| Formula | Symmetry | Case | Functional | Remark | Highest-frequency Γ mode without LO–TO splitting [cm⁻¹] |
|---|---|---|---|---|---|
| HfZr2 | P6/mmm, hexagonal | -0.5% biaxial strain in the (0001) plane | AM05 | without LO-TO splitting | 171 |
| Cs3KAg2P2 | Pm, monoclinic | - | DFT (PBEsol) | without LO-TO splitting | 293 |
| Cs2MnI5Br | I4mm, tetragonal | - | DFT (PBEsol) | without LO-TO splitting | 239 |
| YRuIn5 | P4/mmm, tetragonal | - | hybrid DFT (HSE06) | without LO-TO splitting | 206 |
| AgAlSe2 (silver aluminium selenide) | R-3m, rhombohedral | - | MACE-MPA-0 (machine-learned potential) | without LO-TO splitting | 300 |
| cubic antiperovskite Ca3AuN | - | - | HSE12s | without LO-TO splitting | 328 |
| KAgHfF6 | P312, trigonal | - | DFT (LDA) | without LO-TO splitting | 599 |
| CaNi2AgZn2 | P-3m1, trigonal | - | DFT (r2SCAN) | without LO-TO splitting | 224 |